Computed values

r2SCAN+rVV10 run on IrTeSe in Pnma finished: ρ_calc = 9.89 g/cm3, decomposition energy (negative if stable) = 25 meV/atom, cohesive energy Ec = 4.63 eV per atom
DFT-r2SCAN run on tetragonal ZnSnP2 in P-4m2 finished: ρ_calc = 4.52 g/cm3, decomposition energy (negative if stable) = -24 meV/atom, cohesive energy Ec = 3.15 eV per atom; vs measured: ZnSnP2 (chalcopyrite, I-42d): density 4.527 g/cm³ (X-ray)
DFT-PBEsol run on rhombohedral Ti3Ta3N7 in R3 finished: ρ_calc = 9.67 g/cm3, decomposition energy (negative if stable) = 33 meV/atom, DOS at the Fermi level = 0.23 per eV per atom
DFT-r2SCAN run on rhombohedral Ba3Sr2In2Se6 in R-3m finished: ρ_calc = 5.00 g/cm3, decomposition energy (negative if stable) = 32 meV/atom, cohesive energy Ec = 4.19 eV per atom
DFT-r2SCAN run on rhombohedral ScHf2VMo2C6 in R-3m finished: ρ_calc = 9.03 g/cm3, decomposition energy (negative if stable) = 46 meV/atom, cohesive energy Ec = 7.14 eV per atom, DOS at the Fermi level = 0.35 per eV per atom
DFT-r2SCAN run on cubic TcGe in P213 finished: ρ_calc = 9.76 g/cm3, decomposition energy (negative if stable) = 14 meV/atom, cohesive energy Ec = 5.23 eV per atom, DOS at the Fermi level = 0.76 per eV per atom
DFT-r2SCAN run on tetragonal W29Si40Bi8As2 in P4/mmm finished: ρ_calc = 10.98 g/cm3, decomposition energy (negative if stable) = 23 meV/atom, cohesive energy Ec = 5.81 eV per atom, DOS at the Fermi level = 0.22 per eV per atom
DFT-HSE06 run on cubic ZrPtCd2 in F-43m finished: ρ_calc = 11.27 g/cm3
DFT-r2SCAN run on O1-NiO2 in P-3m1 finished: ρ_calc = 4.90 g/cm3, cohesive energy Ec = 4.33 eV per atom
r2SCAN+rVV10 run on monoclinic ordered CdIn3SnAs0.5P4.5 in P2 finished: ρ_calc = 4.88 g/cm3, decomposition energy (negative if stable) = 9 meV/atom, cohesive energy Ec = 3.29 eV per atom
DFT-r2SCAN run on orthorhombic CsGaBr4 in Pna21 finished: ρ_calc = 3.70 g/cm3, decomposition energy (negative if stable) = -125 meV/atom, cohesive energy Ec = 2.90 eV per atom
r2SCAN+rVV10 run on monoclinic Cs5SnP3 in P21/c finished: ρ_calc = 4.36 g/cm3, cohesive energy Ec = 2.51 eV per atom
DFT-r2SCAN run on triclinic AgCuZn2Au2Si2Te8 in P1 finished: ρ_calc = 6.42 g/cm3, decomposition energy (negative if stable) = 42 meV/atom, cohesive energy Ec = 2.94 eV per atom
DFT-r2SCAN run on orthorhombic Cu2GeO3 in Pnma finished: ρ_calc = 6.08 g/cm3, decomposition energy (negative if stable) = 105 meV/atom, cohesive energy Ec = 4.43 eV per atom
r2SCAN+rVV10 run on triclinic Cs(OF2)(PF6) in P-1 finished: ρ_calc = 3.33 g/cm3, decomposition energy (negative if stable) = 34 meV/atom, cohesive energy Ec = 3.54 eV per atom
DFT-r2SCAN run on rhombohedral Cu4Zn3Si in R-3m finished: ρ_calc = 8.05 g/cm3, decomposition energy (negative if stable) = 62 meV/atom, cohesive energy Ec = 3.12 eV per atom, DOS at the Fermi level = 0.18 per eV per atom
DFT-r2SCAN run on orthorhombic BaSr4Ti8Sn3O24 in Pmm2 finished: ρ_calc = 5.05 g/cm3, cohesive energy Ec = 6.19 eV per atom
DFT-r2SCAN run on cubic Sc8N7 in Fm-3m finished: ρ_calc = 4.16 g/cm3, decomposition energy (negative if stable) = 14 meV/atom, cohesive energy Ec = 6.42 eV per atom, DOS at the Fermi level = 0.18 per eV per atom
DFT-r2SCAN run on rhombohedral Mg3BeSi2O8 in R3 finished: ρ_calc = 2.80 g/cm3, decomposition energy (negative if stable) = 38 meV/atom, cohesive energy Ec = 5.94 eV per atom
DFT-r2SCAN run on cubic Sc7Se8 in Fm-3m finished: ρ_calc = 4.89 g/cm3, decomposition energy (negative if stable) = 6 meV/atom, cohesive energy Ec = 5.13 eV per atom, DOS at the Fermi level = 0.48 per eV per atom
DFT-r2SCAN run on hexagonal Rh2Si in P-62m finished: ρ_calc = 9.62 g/cm3, decomposition energy (negative if stable) = 71 meV/atom, cohesive energy Ec = 5.84 eV per atom, DOS at the Fermi level = 0.72 per eV per atom; vs measured: Rh2Si (PbCl2 type, Pnma): density 9.899 g/cm³ (X-ray density)
DFT-r2SCAN run on MgTcGaAl3 in P6322 finished: ρ_calc = 4.93 g/cm3, cohesive energy Ec = 3.83 eV per atom, DOS at the Fermi level = 0.308 per eV per atom
DFT-r2SCAN run on rhombohedral Sc3ZrN4 in R-3m finished: ρ_calc = 5.08 g/cm3, decomposition energy (negative if stable) = 17 meV/atom, cohesive energy Ec = 6.76 eV per atom, DOS at the Fermi level = 0.15 per eV per atom
r2SCAN+rVV10 run on tetragonal ThBiSb in I4/mmm finished: ρ_calc = 10.11 g/cm3, decomposition energy (negative if stable) = 28 meV/atom, cohesive energy Ec = 4.71 eV per atom, DOS at the Fermi level = 0.30 per eV per atom
DFT-r2SCAN run on orthorhombic Ag2HgAsP in Cmc21 finished: ρ_calc = 7.37 g/cm3, decomposition energy (negative if stable) = 58 meV/atom, cohesive energy Ec = 2.45 eV per atom
DFT-r2SCAN run on trigonal NaFe(SeO3)2 in P-3m1 finished: ρ_calc = 3.48 g/cm3, decomposition energy (negative if stable) = 51 meV/atom, cohesive energy Ec = 4.01 eV per atom
r2SCAN+rVV10 run on zinc-blende Ge0.5Si0.5 finished: ρ_calc = 3.95 g/cm3, decomposition energy (negative if stable) = 13 meV/atom, cohesive energy Ec = 4.43 eV per atom
vdW-DF3-opt2 run on hexagonal Ba3Pt4Al2 in P-62m finished: ρ_calc = 8.84 g/cm3, decomposition energy (negative if stable) = 98 meV/atom, DOS at the Fermi level = 0.41 per eV per atom
r2SCAN+rVV10 run on GeSe2 in I41/a finished: ρ_calc = 4.44 g/cm3, decomposition energy (negative if stable) = 34 meV/atom, cohesive energy Ec = 3.42 eV per atom; vs measured: GeSe2 (amorphous): density 4.16 g/cm³ (293 K); GeSe2 (phase not stated): cohesive energy 3.14 eV per atom (heats of formation)
OFR2 run on VMn2Fe in Fm-3m finished: ρ_calc = 7.97 g/cm3, DOS at the Fermi level = 1.17 per eV per atom
r2SCAN+rVV10 run on tetragonal NaBi3 in P4/mmm finished: ρ_calc = 8.72 g/cm3, decomposition energy (negative if stable) = 65 meV/atom, cohesive energy Ec = 2.31 eV per atom, DOS at the Fermi level = 0.42 per eV per atom
DFT-r2SCAN run on LuTaP2 in P63/mmc finished: ρ_calc = 9.42 g/cm3, decomposition energy (negative if stable) = 210 meV/atom, cohesive energy Ec = 5.97 eV per atom, DOS at the Fermi level = 0.27 per eV per atom